a free-standing (110) film of 8 cation layers cut from polar orthorhombic (Pca21) Hf0.5Zr0.5O2 (polar axis c, Hf and Zr in alternate planes, at -3% biaxial strain, bare) was studied in HSE06 on r2SCAN+rVV10 geometries (remark: not checked against measurements), where its ΔE$_{bulk}$ of the parent crystal at the same strain vs. the strain-free m-phase (P21/c) equals 156.6 meV per cation.
Within PBEsol on r2SCAN+rVV10 geometries, a polar o-phase (Pca21) ZrO$_{2}$ (011) film with 8 layers of metal ions and vacuum on both sides (polarization axis c, -1.5% applied biaxial strain, adsorbate-free, faces identified by their as-cleaved polarity) (remark: not checked against measurements) is found to have a ΔE$_{bulk}$ of the parent crystal at the same strain vs. the strain-free m-phase (P21/c) of 63.0 meV per cation.
Within one-shot HSE06 on r2SCAN+rVV10 orbitals and geometries, a polar o-phase (Pca21) HfO$_{2}$ (101) film with 8 layers of metal ions and vacuum on both sides (polar c axis, +3% in-plane biaxial strain, unpassivated) (remark: not checked against measurements) is found to have a ΔE$_{bulk}$ of the parent crystal at the same strain vs. the strain-free m-phase (P21/c) of 133.7 meV per cation.